With GGA-PBEsol, we obtain for O4 Ti1 Zr1 (P2/c) ((010) biaxial strain, ε = -1%) a mean electron mass of 1.81 m_e.

Calculations on Cd1 Mg4 S3 Te2 (Imm2) with r²SCAN yield a mean electron mass of 0.26 m_e.

With LDA, we obtain for Al3 Ga3 S6 Se2 Te1 (Cm) ((001) biaxial strain, ε = +2%) a mean electron mass of 0.23 m_e.

With MVS, we obtain for Bi1 Cd2 P1 Rb2 (P4mm) a mean electron mass of 0.23 m_e.

Calculations on Se (C2/c) (8 GPa) with r2SCAN+D3(BJ) yield a mean electron mass of 0.28 m_e.

With GGA-PBEsol, we obtain for Cd1 Hg1 S2 (Pna2_1) (remark: doubtful: the gap is so narrow that the bands may be inverted) a mean electron mass of 0.04 m_e.

With r²SCAN, we obtain for Hg1 S3 Se1 Zn3 (Amm2) a mean electron mass of 0.14 m_e.

With AK13, we obtain for Cd3 Mg1 Se6 Zn2 (Cm) (-1.5% equibiaxial strain in (001), other strain components zero) a mean electron mass of 0.23 m_e.

Calculations on Br1 Cl5 Cs2 Ni1 (I4mm) ((001) biaxial strain, ε = -1.2%) with MS0 (remark: doubtful) yield a mean electron mass of 1.33 m_e.

Calculations on Cd1 Mg1 O2 (P4/nmm) with GGA-PBEsol yield a mean electron mass of 0.22 m_e.

With r2SCAN+rVV10, we obtain for Ca3 N1 P2 Sc1 (Immm) a mean electron mass of 0.28 m_e.

Calculations on Mg8SeTe7 (Fmm2) (+0.75% biaxial strain in the (100) plane) with WC yield a mean electron mass of 0.17 m_e.

With WC, we obtain for KInC2O6 (R-3) (remark: doubtful) a mean electron mass of 0.95 m_e.

Calculations on Cl2 O1 S1 Sr2 (C2) with rev-vdW-DF2 yield a mean electron mass of 0.86 m_e.

With GGA-PBEsol, we obtain for Bi1 H1 Sr1 Zn1 (P3m1) a mean electron mass of 0.04 m_e.

Calculations on Bi1 Br6 Cs2 In1 (Fm-3m) ((001) biaxial strain, ε = +2%) with TASK yield a mean electron mass of 0.27 m_e.

Calculations on chalcopyrite CdSiAs2 (I-42d) with GGA-PBEsol yield a mean electron mass of 0.05 m_e.

Calculations on rhombohedral Al4C3 with SOGGA yield a mean electron mass of 0.33 m_e.

With r²SCAN, we obtain for Ba1 Bi1 Li1 (P6_3/mmc) (strained +5.4% in shear between [0001] and [1-100]) (remark: doubtful) a mean electron mass of 0.37 m_e.

With SCAN, we obtain for Ba2SrZr2PbO9 (P-3m1) a mean electron mass of 0.65 m_e.

Calculations on AgCd2GaTe4 (I-42m) with r²SCAN yield a mean electron mass of 0.09 m_e.

With SCAN+rVV10, we obtain for Cd1 S4 Zn1 (P2_1/c) (remark: doubtful) a mean electron mass of 0.52 m_e.

With GGA-PBEsol, we obtain for CsSe3 (P-1) (+0.8% uniaxial strain along [001]) a mean electron mass of 0.87 m_e.

With r2SCAN+D3(BJ), we obtain for C26H26S2 (P-1) (1 GPa) (remark: doubtful: two programs disagree under rVV10) a mean electron mass of 2.97 m_e.

With GGA-PBEsol, we obtain for Ga2 N5 Y3 (C2/m) a mean electron mass of 0.39 m_e.

Calculations on Ga2 S2 Te1 (I4_1md) (uniaxial strain ε = +1% along [100]) with HSE (remark: doubtful: the cell may not be fully relaxed) yield a mean electron mass of 0.43 m_e.

Calculations on Hf1 O4 Si1 (Cmmm) with LDA yield a mean electron mass of 0.52 m_e.

With OFR2, we obtain for Cd1 P2 Si1 (I-42d) a mean electron mass of 0.35 m_e.

With GGA-PBEsol, we obtain for Nb3 S10 V1 (Pm) a mean electron mass of 0.88 m_e.

Calculations on K5AgO2Se (P4/mmm) with LDA yield a mean electron mass of 0.49 m_e.

With GGA-PBEsol, we obtain for In1 K2 O4 Sc1 (P-6m2) (+2% equibiaxial strain in (0001), other strain components zero) a mean electron mass of 0.48 m_e.

Calculations on C6H14N2Te10 (P-1) (-2.4% uniaxial strain along [100], other dimensions held) with rVV10 yield a mean electron mass of 0.43 m_e.